Computed values

- InGa3B4As6Sb2 in P1: r2SCAN+D3(BJ) (remark: doubtful: it includes the strain energy of another functional's geometry) enthalpy of mixing ΔH_mix from the Cm end members In2B2As3Sb and Ga2B2As3Sb 0.584 meV per atom